First-principles data

According to PBEsol+DMFT at 600 K with a fixed double counting, Ti4V4Fe15Si9 (F-43m, No. 216) (double counting: fixed, bands: pbesol, kelvin: 600) has a relative change in ρ at one-tenth of the assumed scattering rate of 39 % and an electronic contribution to the thermal conductivity of the paramagnetic phase at 600 K (DMFT) of 5.2 W/mK.
According to r2SCAN+U, Sr3Fe2TeO9 (P-3m1) has a crystal density of 5.78 g/cc and a signed distance to the hull of all other phases (positive above) of -19 meV per atom.